DFT results

At the GGA-PBEsol level, Nb substituting for Hf in HfTiN in Cmmm (1 in 8) shows a density of states within about 0.4 eV of the Fermi level of 0.473 states/eV per atom.
According to r²SCAN, a neutral niobium-on-hafnium antisite (NbHf) in HfZrNbN3 in No. 44 (30-atom supercell, referenced to the pure elements) (remark: doubtful) has a defect formation energy of 1.38 eV.
According to GGA-PBEsol, Ni substituting for Co in TaCo2 in Fd-3m (1 in 16) (remark: doubtful) has a net spin moment of the cell of 3.378 μB.
According to r²SCAN, neutral interstitial oxygen (O_i) in magnesium oxide (supercell size: 54 atoms, chemical potential limit: Mg-rich) (remark: doubtful: it includes the strain energy of another functional's geometry) has a defect formation energy of 8.37 eV.